First-principles data

## a-SiO2 (normal density, bond-switching model), reaction Si-O + HBr → Si-Br + H-O of one molecule with one Si-O bond, once the molecule has reacted with one 1.64 Å bond between the attacked Si (bonded to 4 O) and the leaving O (bonded to 2 Si, bond angle 113°), selected for its low transition state
r2SCAN+rVV10 results
remark: the glass is a bond-switching model
distance between the attacked Si and the leaving O: 3.51 angstrom
internuclear distance r between the attacked silicon and the bromine of the attacking molecule: 2.26 angstrom
distance between the attacking molecule's bromine and the transferring hydrogen: 2.07 angstrom
distance d(O–H) between the leaving and transferred atoms: 0.97 angstrom

## amorphous In-Zn oxide (In:Zn = 5:1), O atom (bonded to 3 In and 1 Zn; 3.03 Å from the defect) at an O vacancy (charge +2; the missing O was bonded to 3 In and 1 Zn; nearest metals Zn at 1.3 Å, In at 2.3 Å, In at 2.4 Å, In at 2.9 Å and Zn at 3.2 Å)
r²SCAN results
remark: such values missed their lab check; a learned potential made the glass; includes a lasting rearrangement of the glass
¹⁷O QCC (C_Q): -1.49 MHz
η_Q: 0.42

## B diffusion along the coincidence interface of Rh(111) with bcc Ta(110), matched at 6:5 surface cells, rotated by 19.5°, Ta strained by -0.4% and -2.4%
RPBE results
remark: the same calculation in r2SCAN missed its lab check; an idealized interface
Q along [-101] (formation + migration): 1.56 eV
Q along [1-21] (formation + migration): 1.63 eV
minimum activation energy over directions, referenced to bulk diffusion: -0.49 eV
activation energy of the triple product sδD_gb minus that of bulk diffusion (easiest direction): -0.74 eV

## amorphous gallium zinc oxide with an atomic Ga:Zn ratio of 2:1, O atom (neighbours Ga at 1.87 Å (which has 4 O), Ga at 1.87 Å (4 O), Ga at 2.07 Å (3 O); 3.14 Å from the defect) at an O vacancy (charge 0; the missing O was bonded to 3 Ga; nearest metals Ga at 1.4 Å, Ga at 1.5 Å, Ga at 2.8 Å, Ga at 3.4 Å and Ga at 3.6 Å)
r2SCAN with half a core hole results
remark: such values missed their lab check; a learned potential made the glass; includes a lasting rearrangement of the glass
ΔE_onset (O K-edge XAS, relative to the same atom without the defect): -0.76 eV
centre-of-gravity shift of the O K-edge absorption spectrum with respect to the same atom in the defect-free cell: -0.15 eV

## SiC (P63mc), wurtzite structure, in shear on (0001) along [2-1-10], other stresses relaxed
r²SCAN results
elastic strain energy per atom at a shear strain of 1.4%: 1.0 meV per atom
elastic strain energy per atom at a shear strain of 3.5%: 6.5 meV per atom
elastic strain energy per atom at a shear strain of 7%: 26.0 meV per atom
elastic strain energy per atom at a shear strain of 10.5%: 57.9 meV per atom
elastic strain energy per atom at a shear strain of 14%: 101.7 meV per atom
elastic strain energy per atom at a shear strain of 17.5%: 156.2 meV per atom

## β-Ga2O3 (C2/m), Ag at an interstitial site (Ag_i), using elemental reference phases for the atomic chemical potentials
HSE06 results
remark: a lower state may be missing; not checked against measurements
charge-state +3 formation energy (E_F at the VB maximum): 0.00 eV

## wurtzite AlN, Al-site Zn paired with Al-site Ga (ZnAl–GaAl), charge +1, spin 1, about Cs symmetry, nucleus: Ga with 4 N at 1.92 to 1.98 Å, part of the defect, 4.93 Å from the atom with the most spin
PBEsol on HSE06 geometries results
C_Q(⁶⁹Ga): 15.4 MHz
atomic spin population (Voronoi partitioning): 0.004 electrons

## amorphous SiOₓ with x = 1.75 (modelled as Si40O70), reaction Si-Si + HBr → Si-Br + H-Si of one molecule with one Si-Si bond, at one 2.32 Å bond picked as typical, with the attacked Si bonded to 3 O and 1 Si, and the leaving Si to 2 O and 2 Si at angles of 106°, 106° and 117° to the bond
r2SCAN+rVV10 results
remark: this method missed its lab check on reaction energies; the glass is a bond-switching model; other bonds change too
ΔG_rxn (25 °C, each gas at 1 bar): 2.63 eV
ΔG_rxn (400 °C, each gas at 1 bar): 3.24 eV
ΔG_rxn (900 °C, each gas at 1 bar): 4.02 eV

## W(110), with half a layer of O in threefold hollows (2×1), C atom (in C6H14N; bonded to H, N and 2 C; C-N 1.50 Å, C-C 1.53 to 1.54 Å) of the adsorbed product of the step SiH3(NiPr2) → SiH3* + NiPr2*, coverage 0.88 per nm²
r2SCAN on r2SCAN+rVV10 geometries results
remark: the product may have lower forms
net Bader charge of the carbon atom in the ground state: 0.35 e
q_Bader(C) with the core hole (hole charge included): -0.70 e
increase in the adsorbate's Bader electron population with the core hole (an overestimate of the charge transfer): 0.56

## hydrogenated amorphous silicon (a-Si:H) containing 10% hydrogen (H12Si108 supercell), reaction Si-H + HBr → Si-Br + H2 of one molecule with one Si-H bond, at one 1.5 Å bond picked as typical, with the attacked Si bonded to H at 1.50, Si at 2.38, Si at 2.39 and Si at 2.41 Å, and the leaving H to 1 Si, before the molecule comes
r2SCAN+rVV10 results
remark: a learned potential made the glass
net Bader charge of the silicon atom under attack: 0.58 e
Bader charge of the leaving hydrogen: -0.64 e

## V_O near the interface of orthorhombic HfO2 with its (100) face on amorphous SiO2, layer: amorphous SiO2, distance from interface 2: 4.6 Å, bonded atoms: 2 Si
r²SCAN results
remark: one site in one model; a metastable level in HSE06; not converged with the cell's size; the same calculation in HSE06 missed its lab check
CTL (+2/+1) relative to the o-HfO2 VBM: 2.71 eV

## amorphous indium zinc oxide with an atomic In:Zn ratio of 1:5, O atom (bonded to 4 Zn; 3.96 Å from the defect) at interstitial H (charge +1; as a hydroxyl; nearest metals Zn at 2.2 Å, Zn at 2.4 Å, Zn at 2.6 Å, Zn at 2.7 Å and In at 2.8 Å)
HSE06 on r2SCAN geometries results
remark: such values missed their lab check; a learned potential made the glass
¹⁷O QCC (C_Q): -1.59 MHz

## amorphous 1:4:1 indium-gallium-zinc oxide, Zn atom (neighbours O at 1.90, 1.96, 1.98 and 2.10 Å; nearest metal Ga at 2.89 Å; 2.66 Å from the defect) at an O vacancy (charge +2; the missing O was bonded to 2 Ga and 1 Zn; nearest metals Ga at 1.6 Å, Ga at 2.4 Å, Zn at 2.7 Å, Ga at 3.0 Å and Ga at 3.5 Å)
HSE06 ΔSCF on r2SCAN geometries results
remark: not checked against measurements; a learned potential made the glass; includes a lasting rearrangement of the glass; without the cell's charged background, about 0.2 eV higher per unit of positive charge
Zn 2p chemical shift in binding energy, referenced to the average of all Zn sites in the defect-free film: 0.76 eV

## the aqueous cleavage of the Si-Si bond of Si(OH)3-Si(OH)3 (a cluster model of silicon) by OH⁻, 3 further explicit waters, etchant at 1 mol/L, associative path
PBE0-D3(BJ)/SMD//B3LYP-D4 results
remark: this method missed its lab check; the change with temperature is unreliable; B3LYP-D4 and ωB97M-V disagree, so the saddle may be misplaced
log10 of the Eyring rate constant per bond (s⁻¹) at 80 °C and 1 M etchant: 3.6

## aqueous oxidation of the Ge-Ge bond of Ge(OGeH3)2(GeH3)-GeH3 (a cluster model of germanium under its native oxide) by H2O2, 3 more waters included explicitly, 1 mol dm⁻³ etchant, oxidation proceeds stepwise
ωB97M-V/C-PCM//B3LYP-D4 results
remark: this method missed its lab check; in ωB97M-V/SMD it lies below a neighboring minimum, so is no barrier from that side
ΔG_TS1 vs. isolated reactants (Ge–O bond making plus 2 H transfers, T = 25 °C): 90.4 kJ mol⁻¹

## argutite (GeO2), Ge-site Hg (HgGe), charge 0, spin 1, about D2h symmetry, nucleus: Ge with 6 O at 1.84 to 1.93 Å, 2.95 Å from the atom with the most spin, mean of 2 alike
HSE06 results
remark: the isotropic part lacks core polarization
⁷³Ge hyperfine principal value A_1 (ordered by increasing magnitude): 6.16 MHz
principal HFCC A(⁷³Ge), intermediate in magnitude: 6.32 MHz
germanium-73 hyperfine interaction along the principal axis of strongest coupling: 6.32 MHz

## a 2-atom Bi cluster on θ-TaN(0001), with a full layer of NH in the places of the next N, unreacted with the surface
PBEsol results
remark: the same calculation in r2SCAN+rVV10 missed its lab check; an idealized termination
energy of the heaped or upright form relative to the flat-lying form: 0.10 eV

## bare Ru(0001) surface, band of the symmetric stretch of H bonded to Ru and Si (mixed with the antisymmetric stretch of H bonded to Ru and Si; 2 modes per cell) at the reacting site before the step SiH2Cl* → SiH2* + Cl* (earlier: SiH2Cl2 dissociates at its bond to Cl), lateral cell size 1.0 nm²
r2SCAN+rVV10 results
remark: such values missed their lab check in r2SCAN+rVV10; two H had left the Si atom beforehand, which the equation doesn't show
harmonic vibrational frequency (intensity-weighted average): 1843 cm^-1
ω_harm (D in place of H): 1308 cm^-1

## single adatom of Fe at a step of type A (square microfacet) on Zn(0001)
r2SCAN+rVV10 results
remark: this method missed its lab check on metal adatoms; the adatom is metastable, as it's lower once it enters or rearranges the surface
E_ad at the lower side of the step edge (isolated-atom reference, negative = stable): -3.341 eV

## Ru(PF3)3* fragmentation step giving Ru(PF3)2* + PF3* on a RuAl(110) slab with an Al/Ru mixed termination
RPBE//rev-vdW-DF2 results
remark: this method puts whole depositions too far uphill; a pose with a barely broken bond is lower
energy of reaction with all species adsorbed separately: -0.74 eV

## antipolar orthorhombic Hf0.5Zr0.5O2 (Pbca) with 6.25% of the cations replaced by Al and 3.12% of the anions by F, zero stress, one Hf15Zr15Al2O62F2 special quasirandom structure (SQS)
r2SCAN+rVV10 results
mean Bader charge on Al atoms: 2.60 e
mean Bader charge on Hf atoms: 2.73 e
mean Bader charge on Zr atoms: 2.69 e
mean Bader charge on O atoms: -1.37 e
mean Bader charge on F atoms: -0.87 e

## gaseous AlMe2(PH3), name: dimethyl(phosphine)aluminium
binary-encounter-Bethe (BEB) theory on G0W0 levels//ωB97X-D3(BJ) results
remark: not checked against measurements
electron impact energy at maximum σ_ion: 60 eV

## interfacial diffusion of Ag along the Ti-terminated Ir(111)–TiN(111) coincidence boundary, surface cell ratio 16:13, misorientation 13.9°, ε1 = 0.8% and ε2 = 0.8% in TiN
PBEsol results
remark: the same calculation in r2SCAN missed its lab check; an idealized interface
energy penalty for substitutional occupancy by Ag relative to its most stable state there: 0.00 eV

## zinc blende Si0.5Ge0.5, Si-site Y (YSi), an ordered alloy, charge 0, spin 1/2, about Cs symmetry, nucleus: Ge with 4 Si at 2.40 to 2.42 Å, 3.24 Å from the atom with the most spin
PBEsol on HSE06 geometries results
remark: sensitive to the k-mesh
atomic spin population (Voronoi partitioning): 0.015 electrons

## OH⁻/N(CH3)4⁺ etching of the Si-H bond of Si(OH)3-H in water, 3 additional explicit water molecules, 1 M preassociated etchant, alternative associative pathway, not the lowest path found
ωB97M-V/C-PCM//B3LYP-D4 results
remark: this method missed its lab check
maximum Gibbs energy rise from the reactants or any minimum to a later transition state at 25 °C: 54.3 kJ mol⁻¹

## Co (P6_3/mmc), boron atoms inserted at random interstitial positions, 12.0 defects per 100 lattice sites, initialized ferromagnetically
PBEsol results
remark: from only two cells; many defects may have changed form on relaxing; a cell changed shape, which a film might not allow
theoretical density: 8.97 g/cm3
(V − V_perfect)/V_perfect at equal number of lattice sites (uncertainty ≥ 0.5 pp): 7.9 %

## CH2CH* → CH2C* + H* on the Al-terminated D0₂₃ ZrAl3(110) surface
harmonic transition-state theory on optB88-vdW//rev-vdW-DF2 results
remark: the same calculation in rev-vdW-DF2 missed its lab check on barriers
base-10 logarithm of the forward reaction rate constant in s⁻¹ at 200 °C: 5.4
base-10 logarithm of the forward reaction rate constant in s⁻¹ at 300 °C: 6.7
base-10 logarithm of the forward reaction rate constant in s⁻¹ at 400 °C: 7.6
lg(k_rev/s⁻¹) at 300 °C, site-normalised, unit coverages: 6.4

## deprotonation of [Mn(C2H6O7P2)(H2O)4] to [Mn(C2H5O7P2)(H2O)4]⁻ and H⁺ in aqueous solution, ligand, in any protonation state: 1-hydroxyethane-1,1-diphosphonate
LC-ωPBE-D3(BJ)/SMD//B3LYP-D4 with no outer waters and a literature proton hydration energy results
remark: the same calculation in ωB97M-V/SMD missed its lab check; the method's mean absolute error on like measurements is 4.1 log units
−log K_a at 25 °C: 8.7

## monoclinic HfO2(-111) fluorinated to 18.3 F atoms/nm², surface F atom (bonded to Hf; 0.5 Å below the adsorbate-free surface's top heavy atom) beside intact adsorbed EtCOOH, adsorbed at an areal density of 0.76/nm²
r2SCAN ΔSCF on r2SCAN+rVV10 geometries results
remark: its lab check passed, but had no case like this; the surface is metastable, as it has a lower form; a bond of the surface opens
F 1s core ionization energy (relative to the vacuum level of the surface with no adsorbate, calibrated using one experimental peak): 691.17 eV

## NiSi2 (Fm-3m), vacancy-mediated migration of Ga, replacing silicon, with a silicon-site vacancy as its partner
optB86b-vdW on r2SCAN geometries results
remark: not checked against measurements
solute–vacancy binding energy (positive = attractive): -0.08 eV

## Si–Ge bond cleavage in SiHF2-GeH3 (a cluster model of SiGe) by F⁻ in aqueous solution, extra explicit waters: 3, etchant: 1 M, mechanism: associative
ωB97M-V/SMD//B3LYP-D4 results
remark: this method missed its lab check; ωB97M-V's barriers for Ge and SiGe are far above those from measured etch rates
common logarithm of the per-bond second-order rate constant k_2 in L mol⁻¹ s⁻¹ (Eyring theory, 25 °C, infinite dilution): 7.7

## hydroxylated α-Al2O3(0001), with 15.3 bridging OH per nm², band of the O-H stretch of hydrogen-bonded OH bonded to two Al (the lower in wavenumber of 2 such; one mode per cell) at the reacting site after the step O-H* + O-HfCl3* → (O)2HfCl2* + HCl (earlier: HfCl4 binds at O-H and loses Cl as HCl), 1.4 nm² cell
rev-vdW-DF2 results
remark: such values missed their lab check in r2SCAN+rVV10; the product may have lower forms
ν̃_harm: 3464 cm^-1